With GGA-PBEsol, we obtain for Ca2InN (Cmcm, no. 63) (r2SCAN structure, axes a < c < b) an average Fermi velocity of 5.06 ×10⁵ m/s.
With r²SCAN, we obtain for Hf3Sb (I-4) (r2SCAN structure) an average Fermi velocity of 1.98 ×10⁵ m/s.
With r²SCAN, we obtain for buckhornite (Pb2BiAuTe2S3) (r2SCAN structure, axes a < c < b) (remark: without dispersion, so weakly bound layers or chains may lie too far apart) an average Fermi velocity of 8.81 ×10⁵ m/s.
With HSE06, we obtain for MgAlSi (Pnma, no. 62) (r2SCAN structure, axes b < a < c) an average Fermi velocity of 10.6 ×10⁵ m/s.
With HSE06, we obtain for YPdGa (Pnma) (r2SCAN structure, axes b < a < c) an average Fermi velocity of 5.33 ×10⁵ m/s.
Calculations on ScPdSn (P-62c) (r2SCAN structure) with HSE06 yield an average Fermi velocity of 3.93 ×10⁵ m/s.
Calculations on Y4RuCd (F-43m, no. 216) (r2SCAN structure) with r²SCAN yield an average Fermi velocity of 1.21 ×10⁵ m/s.
Calculations on NbVP (Pnma, no. 62) (r2SCAN structure, axes b < a < c) with GGA-PBEsol yield an average Fermi velocity of 3.75 ×10⁵ m/s.
Calculations on A15 Ta3Sb (r2SCAN structure) with GGA-PBEsol yield an average Fermi velocity of 3.99 ×10⁵ m/s.
Calculations on Ca3Ni7B2 (R-3m, no. 166) (r2SCAN structure) with HSE06 yield an average Fermi velocity of 4.89 ×10⁵ m/s.
Calculations on SrAlGe (P-6m2, no. 187) (r2SCAN structure) with r²SCAN (remark: the lattice has imaginary phonons at 295 K in one or more functionals) yield an average Fermi velocity of 6.56 ×10⁵ m/s.
Calculations on Sc5Ge3 (P63/mcm) (r2SCAN structure) with GGA-PBEsol yield an average Fermi velocity of 2.03 ×10⁵ m/s.
With GGA-PBEsol, we obtain for Nb3S4 (P6_3/m, no. 176) (r2SCAN structure) an average Fermi velocity of 2.30 ×10⁵ m/s.
Calculations on B2 LuRh (r2SCAN structure) with r2SCAN with spin–orbit coupling yield an average Fermi velocity of 7.02 ×10⁵ m/s.
With r2SCAN with spin–orbit coupling, we obtain for TlCu6S4 (I4/mmm) (r2SCAN structure) an average Fermi velocity of 2.50 ×10⁵ m/s.
Calculations on ScNiSi3 (Cmmm, no. 65) (r2SCAN structure, axes c < a < b) with GGA-PBEsol yield an average Fermi velocity of 6.52 ×10⁵ m/s.